Calculated properties

C₄H₈BNaO₄ in #15 | HSE06 hybrid DFT | theoretical energy band gap: 6.17 eV